{"compound": "baddeleyite-type hafnium oxide", "system": "Ba–Ti defect pair (Ba_Hf–Ti_Hf), charge -1, spin 1/2, about C1 symmetry, nucleus: Hf with 7 O at 2.04 to 2.20 Å, 2.15 Å from the atom with the most spin", "method": "r2SCAN on HSE06 geometries", "remark": "this charge is never the stable one; the isotropic part lacks core polarization", "isotropic ¹⁷⁷Hf hyperfine coupling a [MHz]": -11.2, "axial ¹⁷⁷Hf hyperfine coupling b (A∥ = a + 2b) [MHz]": -0.59}